| Crystal | Case | Method | Remark | Equilibrium charge state over the entire bandgap of amorphous InGa₃Zn₂O₈ [e] |
|---|---|---|---|---|
| missing O atom with 2 H atoms added, near the boundary of amorphous HfO₂ on amorphous InGa₃Zn₂O₈ | 0.1 Å from interface 2 on the amorphous HfO₂ side | r2SCAN | one site in one model; shallow levels aren't counted; the passivant doesn't stay bonded at the defect; includes a wider rearrangement of the stack | 4 |